[transition-state theory on PBEsol with r2SCAN+rVV10's prefactor] single Al adatom on monolayer WSe₂ (remark: the same calculation in r2SCAN+rVV10 missed its lab check on barriers; the program warned about an electronic state): hop frequency per pathway in the easiest direction at 25 °C = 4.2e+08 s⁻¹, hop frequency per pathway in the easiest direction at 100 °C = 2.6e+09 s⁻¹, hop frequency per pathway in the easiest direction at 250 °C = 2.1e+10 s⁻¹, hop frequency per pathway in the easiest direction at 400 °C = 6.8e+10 s⁻¹
[transition-state theory on HSE06-D3(BJ)//r2SCAN+rVV10 with a CCSD(T) cluster correction] α-cristobalite SiO₂(101) with a single-silanol density of 4.9 nm⁻², reaction O-SnMe3* + NH3 → O-SnMe2(NH2)* + CH4 (co-reactant's ligand exchange; following O-H* + SnMe4 → O-SnMe3* + CH4; the grafted Sn is bonded to one O of the surface), 1.63 nm² cell (remark: r2SCAN+rVV10 missed its lab check on barriers; a higher saddle may lie on the way): log10 of the rate constant (s⁻¹) for reaction from the adsorbed state at 300 °C = -4.1, log10 of the rate constant (s⁻¹) for reaction from the adsorbed state at 400 °C = -1.8
[r2SCAN+rVV10] sixfold-coordinated site on GaF₃(011̄2), reaction Ga(C2H5)2* + F* + C2H6(g) → Ga(C2H5)3* + HF(g) at a top Ga atom (originally bonded to 6 F), 2.01 nm² cell (remark: not checked against measurements; a state may be metastable): energy change on ligand uptake = 1.25 eV
[harmonic transition-state theory on r2SCAN+rVV10//rev-vdW-DF2] reaction AlH3(N(CH3)3)* → AlH3* + N(CH3)3* on Al-terminated γ-TiAl(110) precovered with 8.8 CH3 per nm², 1.37 nm² cell (remark: the same calculation in rev-vdW-DF2 missed its lab check on clean surfaces' barriers; the surface itself rearranges; counts from the reactant's rearranged layer; the search may have missed a lower arrangement of the layer; may include a further rebuilding of the surface; the layer is metastable; only an estimate, as no saddle converged; the slab's lower magnetic state isn't used; may be too fast, as any rise to the separated fragments isn't counted): base-10 logarithm of the reaction probability per incident gas molecule at 300 °C, if not blocked by the layer = 0.0